Q: What does r²SCAN+rVV10 give for a slab model of the orthorhombic Pca21 Hf0.5Zr0.5O2 (001) surface (free-standing, 3 cation layers) (polar axis along c, alternating Hf and Zr planes, 1 OH⁻ adsorbed on the positive surface and 1 H⁺ on the negative surface per 26 Å² cell) (remark: not checked against measurements; sensitive to the arrangement of H; the k-mesh can miss a band edge)?
A: The ionization energy at the positive polar face is 6.20 eV, the ionisation potential at the negatively polarised face is 6.48 eV, the P+ surface electron affinity is 2.61 eV, the Eea (negatively polarised face) is 2.89 eV and the theoretical bandgap energy (counting any surface states) is 3.6 eV.

Q: What does one-shot HSE06 on r²SCAN+rVV10 orbitals and geometries give for a substrate-free HfO2 film 5 cation layers thick, cut parallel to the (101) plane of the tetragonal P42/nmc crystal (indexing cell: 3.6 × 3.6 × 5.2 Å, surface substitution: O → 2 F, count on each face: 1 per 45 Å² cell) (remark: this method missed its lab check; it may have no barrier to the lower form; only metastable; the k-mesh can miss a band edge)?
A: The E_vac − E_VBM(bulk) averaged over both surfaces is 9.15 eV.

Task: estimate the HSE06 on r²SCAN+rVV10 geometries result for a slab model of the orthorhombic Pca21 ZrO2 (011) surface (free-standing, 8 cation layers) (polar axis along c, clean surfaces, labeled by the as-cut polarization) (remark: not checked against measurements; the film left that phase as it relaxed, and what it became depends on the search; the k-mesh can miss a band edge).
Answer: ionization energy at the positive polar face 6.89 eV, ionisation potential at the negatively polarised face 6.89 eV, P+ surface electron affinity 1.66 eV, Eea (negatively polarised face) 1.66 eV and theoretical bandgap energy (counting any surface states) 5.2 eV

Q: What does one-shot HSE06 on r²SCAN+rVV10 orbitals and geometries give for an unsupported 6-cation-layer slab model of the rutile (P42/mnm) TiO2 (101) surface ((2×1) surface cell of 50 Å², 2 HCl adsorbed per side) (remark: this method missed its lab check; sensitive to the arrangement of H; the k-mesh can miss a band edge)?
A: The E_vac − E_VBM(bulk) averaged over both surfaces is 8.71 eV.